compound; space group; case; theory; remark; result; lab value
cristobalite-type aluminium phosphate; I-4; -1% biaxial strain in the (001) plane; GGA-PBEsol; -; calculated band-gap energy 5.8 eV; unstrained AlPO4 (phase not stated): optical gap = 8.1 eV
Mg5Y; Cmmm; -; DFT-LDA; -; DOS within ~0.2 eV of EF 0.620 states/eV per atom; -
NiAs-type niobium monosulfide; P6_3/mmc; -3% biaxial strain in the (10-10) plane; vdW-DF3-opt1; without LO-TO splitting; ω_max(Γ) 412 1/cm; -
Ba4SSe3; Pmmm; -; GGA-PBEsol; without LO-TO splitting; ω_max(Γ) 181 1/cm; -